Computed values

GGA-PBEsol run on C2 Hf3 In2 Zr1 (P-3m1, trigonal), P-3m1 order with 17% unlike pairs finished: computed band gap = 0.0 eV
PET-OMat-S (machine-learned potential) run on CaRuCuSi2 (I-4m2), -1.5% biaxial strain in the (001) plane finished: energy relative to the unstrained cell = 3.736 meV/atom, mean in-plane stress, positive in tension = -2.506 GPa